Simulation summary

## HfZr4Se10 (space group I4/m, No. 87)
PBEsol results
formation energy: -1.03 eV/atom

## InAlCuO4 (space group R3m, No. 160)
SevenNet-l3i5 (machine-learned potential) results
formation energy: -1.71 eV/atom

## Pb2TiSnO6 (space group I4mm)
PBEsol results
remark: doubtful: it includes the strain energy of another functional's geometry
formation energy: -1.88 eV/atom

## In3Ga2P5 (space group R3m, No. 160)
SevenNet-0 (machine-learned potential) results
formation energy: -0.27 eV/atom

## BaMn2P2O8 (space group P-3)
PBE+U results
formation energy: -2.82 eV/atom

## CuAu-ordered InGaP2 (space group P-4m2, No. 115)
PET-OMAD-S (machine-learned potential) results
formation energy: -0.28 eV/atom

## delta-NbN
r2SCAN results
remark: doubtful: it includes the strain energy of another functional's geometry
formation energy: -1.11 eV/atom
observed: NbN (phase not stated): formation enthalpy = -56.2 kcal/mol (298 K)

## Ga3Te2S (space group P-3m1, No. 164), P-3m1 ordered phase, 17% dissimilar pairs
LDA results
remark: doubtful: it includes the strain energy of another functional's geometry
formation energy: -0.27 eV/atom